Task: estimate the PBEsol ΔSCF on r2SCAN+rVV10 geometries result for a surface Hf atom (bonded to 5 O and 2 F, and to O of the adsorbate; 1.3 Å below the adsorbate-free surface's top heavy atom) beside intact adsorbed H2O2 on fluorinated monoclinic HfO2(001), with 7.6 bridging F per nm² (coverage 0.95 per nm²) (remark: its lab check passed, but had no case like this; one of several forms of this termination; the surface is metastable, as it has a lower form; its calibration, in a metal, may not carry over; less sure for a transition metal in a compound).
Answer: binding energy E<sub>b</sub> of the hafnium 4f7/2 level with respect to the vacuum level of the surface without adsorbates (calibrated to one measured line) 22.64 eV